Computed values

| Compound | System | Theory | Change in outward electric dipole moment per cell on forming the activated complex from the unreacted surface [e Å] | Δμ$_z$ (outward), adsorbed-product state minus pre-step surface [e Å] |
|---|---|---|---|---|
| clean InP(001) (2×4) surface reconstructed with mixed dimers | reaction As(CH3)3(g) → As(CH3)2* + CH3* (dissociative adsorption; As(CH3)2 goes to the P atom and CH3 to the In atom) at the two atoms of one dimer (bare In and bare P), computational cell spanning 2.77 nm^2 | r²SCAN+rVV10 | 0.29 | 0.36 |